Computed values

Crystal; Symmetry; Theory; Calculated difference between the minimum direct gap and the fundamental gap with the TASK functional [eV]
Ag₂CdGeS₄; No. 31; TASK; 0.00
dimorphite (tetraarsenic trisulfide); -; TASK; 0.00
Na₂MgGeO₄; No. 7; TASK; 0.07
LiSiB; P63mc; TASK; 0.79